Calculations on the complex formed by carbon replacing silicon and carbon replacing oxygen in α-quartz SiO2 (charge +1, spin 1/2, about C1 symmetry, nucleus: C with 1 O at 1.33 Å, 1 C at 1.45 Å and 1 Si at 1.93 Å, part of the defect and with the most spin) with r²SCAN on HSE06 geometries yield an atomic spin population (Voronoi partitioning) of 0.584 electrons.
Calculations on the gas-phase dissociative electron attachment e⁻ + YH(NHMe)2 → Y(NHMe)2 + H⁻ with CCSD(T)//ωB97X-D3(BJ) (remark: not checked against measurements) yield a thermochemical reaction threshold ΔE(0 K) of 2.29 eV.